First-principles data

When HfN3Th (space group Cmce) is calculated with HSE, the calculated energy gap is 0.71 eV.